Calculated properties

compound & case & theory & remark & result \\
\hline
amorphous SiO2 with 4.1 OH per nm² & etch step (*O)3SiCl + Cl2(g) → (*O)2SiCl2 + *OCl (Cl2 breaking the Si-O back bond), at the Si that starts bonded to O at 1.61, O at 1.63, O at 1.64 and Cl at 2.01 Å, whose 1.64 Å bond breaks, 1.45 nm² cell & r2SCAN+rVV10 & one patch of a glass that a learned potential made; one site of one small amorphous model; the surface is metastable, as it has a lower form & slab valence band maximum (VBM) including surface states, relative to vacuum, before reaction -7.85 eV; energy of the lowest unoccupied state of the initial slab, referenced to vacuum -1.73 eV; Δμ$_{z}$ per cell (surface with adsorbed products − initial surface, z pointing out of the surface) 0.03 e Å \\
Si(100)-(2×1), with one H on each dimer atom & inhibitor layer of 3-hexyne (bound by hexyne + H* → C6H11*), 1.18 nm² cell, 0.8 molecules per nm² & r2SCAN+rVV10 & this layer may not form & top of the occupied states of the slab on the absolute (vacuum) energy scale -4.87 eV; conduction band minimum of the slab relative to vacuum -3.19 eV \\